DFT results

Mo3Al in Pm-3n, Ru impurity, chemical-potential range limited by precipitation of the pure elements or by vacancies forming spontaneously, without other compounds as competing phases; RPBE on r²SCAN geometries (remark: the same calculation in r2SCAN missed its lab check; this route is in doubt); equilibrium activation energy for diffusion by the Mo vacancy mechanism, relative to its most stable site (Mo-rich limit): 5.86 eV; Q (V_Mo mechanism, equilibrium, Al-rich, from the most stable site): 5.55 eV
MoP in P-6m2, Si impurity, chemical-potential range limited by precipitation of the pure elements or by vacancies forming spontaneously, without other compounds as competing phases; PBEsol on r²SCAN geometries (remark: the same calculation in r2SCAN missed its lab check; this route is in doubt); equilibrium activation energy for diffusion by the Mo vacancy mechanism, relative to its most stable site (Mo-rich limit): 10.17 eV; Q (V_Mo mechanism, equilibrium, P-rich, from the most stable site): 5.59 eV
Mo2C in Pbcn, Bi impurity, chemical-potential range limited by precipitation of the pure elements or by vacancies forming spontaneously, without other compounds as competing phases; optB86b-vdW on r²SCAN geometries (remark: the same calculation in r2SCAN missed its lab check; this route is in doubt); equilibrium activation energy for diffusion by the Mo vacancy mechanism, relative to its most stable site (Mo-rich limit): 4.76 eV; Q (V_Mo mechanism, equilibrium, C-rich, from the most stable site): 4.48 eV
Mo3Si in Pm-3n, Zr impurity, chemical-potential range limited by precipitation of the pure elements or by vacancies forming spontaneously, without other compounds as competing phases; r²SCAN (remark: this method missed its lab check); equilibrium activation energy for diffusion by the Mo vacancy mechanism, relative to its most stable site (Mo-rich limit): 5.31 eV; Q (V_Mo mechanism, equilibrium, Si-rich, from the most stable site): 4.87 eV